DFT results

[PBEsol+SOC] tetragonal U2Ru2Sn (P4/mbm, tetragonal), (100)-oriented surface, 7.5 Å thick film: near-Fermi-level density of states (DOS, window half-width ≈ 0.2 eV) = 2.276 states/eV per atom
[PBEsol] trigonal Zr4Sn2CN (P-3m1, trigonal): near-Fermi-level density of states (DOS, window half-width ≈ 0.2 eV) = 0.408 states/eV per atom, shear modulus (VRH average) = 82.51 GPa, polycrystalline Young's modulus (Hill) = 208.3 GPa, single-crystal elastic constant C11 = 235.9 GPa, single-crystal elastic constant C12 = 86.59 GPa, single-crystal elastic constant C13 = 104.2 GPa
[r2SCAN+SOC] rock-salt ThC (Fm-3m, cubic), (001)-oriented surface, 7.9 Å thick film: near-Fermi-level density of states (DOS, window half-width ≈ 0.2 eV) = 0.275 states/eV per atom
[r2SCAN] TiTe5 (Cmcm), sheet, 1 layer: near-Fermi-level density of states (DOS, window half-width ≈ 0.2 eV) = 0.108 states/eV per atom
[PBEsol] tetragonal MnCo2Al3 (P4/mmm, tetragonal), (110)-oriented surface, 8.0 Å thick film: near-Fermi-level density of states (DOS, window half-width ≈ 0.2 eV) = 0.660 states/eV per atom, spin polarisation of the electronic states near the Fermi level = -12.70 %, maximum local spin moment = 2.816 μ_B
[r2SCAN] rhombohedral Sc3Pt4In (R-3m, rhombohedral): near-Fermi-level density of states (DOS, window half-width ≈ 0.2 eV) = 0.463 states/eV per atom
[WC] rhombohedral Pd (R-3m, rhombohedral), (0001)-oriented surface, 20.4 Å thick film: near-Fermi-level density of states (DOS, window half-width ≈ 0.2 eV) = 2.316 states/eV per atom
[r2SCAN] orthorhombic OsOCl2 (Immm, orthorhombic), 2D slab, 1-layer: near-Fermi-level density of states (DOS, window half-width ≈ 0.2 eV) = 0.215 states/eV per atom
[r2SCAN] tetragonal Ti2NbZn (I4/mmm, tetragonal), (100)-oriented surface, 3.9 Å thick film: near-Fermi-level density of states (DOS, window half-width ≈ 0.2 eV) = 1.187 states/eV per atom
[HISS] rhombohedral La4ZnAl2 (R-3m, rhombohedral), (10-11)-oriented surface, 8.9 Å thick film: near-Fermi-level density of states (DOS, window half-width ≈ 0.2 eV) = 0.651 states/eV per atom
[r2SCAN] hexagonal Cr3N (P6_322, hexagonal), (11-20)-oriented surface, 9.2 Å thick film: near-Fermi-level density of states (DOS, window half-width ≈ 0.2 eV) = 0.901 states/eV per atom
[r2SCAN+SOC] cubic ZrPtIn (F-43m, cubic), (110)-oriented surface, 11.2 Å thick film: near-Fermi-level density of states (DOS, window half-width ≈ 0.2 eV) = 1.048 states/eV per atom
[PBEsol] Ba2FeBiO6 (Fm-3m) (remark: not the ground state): near-Fermi-level density of states (DOS, window half-width ≈ 0.2 eV) = 0.140 states/eV per atom, spin polarisation of the electronic states near the Fermi level = -88.81 %, shear modulus (VRH average) = 66.55 GPa, polycrystalline Young's modulus (Hill) = 171.7 GPa, single-crystal elastic constant C11 = 255.3 GPa, single-crystal elastic constant C12 = 76.77 GPa
[HSE06+D3(BJ)] monoclinic TaMoS2Se2 (P2/m, monoclinic), 2D slab, 1-layer: near-Fermi-level density of states (DOS, window half-width ≈ 0.2 eV) = 0.301 states/eV per atom
[PBEsol] alpha-ZrSi (Pnma, orthorhombic), (110)-oriented surface, 6.6 Å thick film: near-Fermi-level density of states (DOS, window half-width ≈ 0.2 eV) = 0.471 states/eV per atom
[BEEF-vdW] tetragonal Nb2RhCo2 (P4/mbm, tetragonal), (100)-oriented surface, 6.7 Å thick film (remark: doubtful): near-Fermi-level density of states (DOS, window half-width ≈ 0.2 eV) = 1.168 states/eV per atom
[r2SCAN] CuPt-ordered In0.5Ga0.5Sb (R3m, rhombohedral): near-Fermi-level density of states (DOS, window half-width ≈ 0.2 eV) = 0.015 states/eV per atom
[HSE06] hexagonal CaLaPd4Ge2 (P-6m2, hexagonal), (11-20)-oriented surface, 4.3 Å thick film: near-Fermi-level density of states (DOS, window half-width ≈ 0.2 eV) = 0.396 states/eV per atom
[PBEsol] ScTiSi (P4/nmm), (001) surface, 21.5 Å film: near-Fermi-level density of states (DOS, window half-width ≈ 0.2 eV) = 0.851 states/eV per atom
[r2SCAN] tetragonal CaZn2Al2 (I4/mmm, tetragonal), (100)-oriented surface, 8.2 Å thick film (remark: doubtful): near-Fermi-level density of states (DOS, window half-width ≈ 0.2 eV) = 0.425 states/eV per atom
[HISS] orthorhombic Sc6MnGa5 (Immm, orthorhombic), (001)-oriented surface, 13.9 Å thick film: near-Fermi-level density of states (DOS, window half-width ≈ 0.2 eV) = 0.245 states/eV per atom
[vdW-DF2] orthorhombic Sc3Cu (Immm, orthorhombic), (010)-oriented surface, 7.1 Å thick film: near-Fermi-level density of states (DOS, window half-width ≈ 0.2 eV) = 1.955 states/eV per atom
[PBEsol] rhombohedral Mo3N2 (R-3m, rhombohedral), (10-11)-oriented surface, 9.8 Å thick film: near-Fermi-level density of states (DOS, window half-width ≈ 0.2 eV) = 0.619 states/eV per atom
[r2SCAN] tetragonal Rh4PdGa5 (P4/mmm, tetragonal), (110)-oriented surface, 8.4 Å thick film: near-Fermi-level density of states (DOS, window half-width ≈ 0.2 eV) = 0.500 states/eV per atom
[LDA] NbCoP (Pnma), (010) surface, 7.1 Å film: near-Fermi-level density of states (DOS, window half-width ≈ 0.2 eV) = 0.977 states/eV per atom
[r2SCAN] trigonal CdBiSb (P3m1, trigonal), (11-20)-oriented surface, 12.8 Å thick film: near-Fermi-level density of states (DOS, window half-width ≈ 0.2 eV) = 0.420 states/eV per atom
[PBEsol] orthorhombic TaPt5 (Cmmm, orthorhombic), (010)-oriented surface, 17.7 Å thick film: near-Fermi-level density of states (DOS, window half-width ≈ 0.2 eV) = 0.713 states/eV per atom
[PBEsol] Y3ZnGa2, (110)-oriented slab, around 10 angstroms thick, outermost gallium swapped out for indium: near-Fermi-level density of states (DOS, window half-width ≈ 0.2 eV) = 0.719 states/eV per atom
[rVV10] tetragonal MnRuSe2 (P-4m2, tetragonal), 2D slab, 2-layer slab: near-Fermi-level density of states (DOS, window half-width ≈ 0.2 eV) = 0.552 states/eV per atom, spin polarisation of the electronic states near the Fermi level = -6.03 %, maximum local spin moment = 2.640 μ_B
[HSE06] hexagonal CoAl6Ge2 (P-62m, hexagonal), (10-10)-oriented surface, 17.2 Å thick film: near-Fermi-level density of states (DOS, window half-width ≈ 0.2 eV) = 0.214 states/eV per atom
[r2SCAN+SOC] orthorhombic Ca2Ag (Pnma, orthorhombic), (110)-oriented surface, 3.5 Å thick film (remark: doubtful): near-Fermi-level density of states (DOS, window half-width ≈ 0.2 eV) = 0.761 states/eV per atom
[PBEsol] orthorhombic NiSbO2 (C222_1, orthorhombic): near-Fermi-level density of states (DOS, window half-width ≈ 0.2 eV) = 0.188 states/eV per atom, spin polarisation of the electronic states near the Fermi level = -73.46 %, shear modulus (VRH average) = 34.98 GPa, polycrystalline Young's modulus (Hill) = 92.28 GPa, maximum local spin moment = 0.915 μ_B, VRH Poisson's ratio = 0.319